Calculated properties

Formula & Space group & System & Theory & Electron work function [eV] \\
\hline
Sr2Au & Pnnm & (001) surface, 4.5 Å film & BLYP & 2.53 \\
UAsS & P4/nmm & (100) surface plane, 3.8 Å thick & LDA & 5.14 \\